DFT results

We ran r2SCAN with HSE06 band edges on a Ti interstitial (Ti_i) in cubic dysprosium sesquioxide (remark: a lower state may be missing) and found that its highest stable charge is 4 e and its lowest stable charge is 0.00 e.
When a Na interstitial (Na_i) in AlInP2 in P-4m2, #115 is calculated with DD-RSH-CAM (remark: a lower state may be missing; this method missed its lab check), the highest stable charge is 1 e and the lowest stable charge is 0.00 e.
We ran DD-RSH-CAM on a P-on-Se substitution (P_Se) in Ge4Se3S in P-1, #2 (atomically ordered alloy, substitution at the 2i Wyckoff site, 3 neighbouring Ge atoms, average site–Ge distance 2.56 Å) (remark: a charge may not be stable; a further charge may be stable; this method missed its lab check) and found that its highest stable charge is 1 e and its lowest stable charge is -1 e.
When a Ge-on-Se substitution (Ge_Se) in Zn7MgSe8 in F-43m, #216 (ordered alloy, 16e Wyckoff site, 4-fold Zn coordination, average bond length 2.47 Å) is calculated with DD-RSH-CAM (remark: a further charge may be stable), the highest stable charge is 4 e and the lowest stable charge is -2 e.
We ran HSE06 hybrid DFT on a Fe interstitial (Fe_i) in magnesium aluminium oxide spinel (remark: a lower state may be missing; this method missed its lab check) and found that its highest stable charge is 3 e and its lowest stable charge is -1 e.
We ran DD-RSH-CAM on an Ag interstitial (Ag_i) in Zn3MgSe4 in P-43m, #215 (ordered alloy) (remark: a lower state may be missing; this method missed its lab check) and found that its highest stable charge is 1 e and its lowest stable charge is 0.00 e.
We ran r2SCAN with HSE06 band edges on a Cr-on-Ce substitution (Cr_Ce) in ceria (ceric oxide) (remark: a further charge may be stable; this method missed its lab check) and found that its highest stable charge is 2 e.
When a Fe-on-C substitution (Fe_C) in silicon carbodiimide nitride in Aea2, #41 is calculated with DD-RSH-CAM (remark: the carriers may be the host's own; a charge may not be stable; this method missed its lab check), the highest stable charge is 2 e and the lowest stable charge is -4 e.
We ran r2SCAN with HSE06 band edges on a Ge-on-Al substitution (Ge_Al) in luzonite AlGa3As4 in P-43m, #215 (ordered alloy) (remark: this method missed its lab check) and found that its highest stable charge is 1 e and its lowest stable charge is 0.00 e.
When an Au interstitial (Au_i) in rocksalt lead monoselenide in Fm-3m, #225 is calculated with DD-RSH-CAM (remark: a lower state may be missing; this method missed its lab check), the highest stable charge is 1 e and the lowest stable charge is 0.00 e.
When an Ag-on-Mo substitution (Ag_Mo) in 3R-moly disulfide in R3m, #160 is calculated with r2SCAN+rVV10 with HSE06 band edges (remark: a charge may not be stable), the highest stable charge is 1 e.
When a Ta-on-La substitution (Ta_La) in cubic lanthanum sesquioxide (at the 24d position, 6 × O at ⟨d⟩ = 2.45 Å) is calculated with r2SCAN with HSE06 band edges (remark: a lower state may be missing; a further charge may be stable), the highest stable charge is 2 e.